Computed values

| Crystal | Space group | Functional | Result |
|---|---|---|---|
| LiP2 | C2/m | r2SCAN | volume per atom 19.0 Å³/atom |
| SrAg2Sn2 | I4/mmm | r2SCAN+rVV10, for the best-conducting or the mean polarisation | energy of the lowest-lying plasmon mode for the most conducting or the mean polarization 11.76 eV |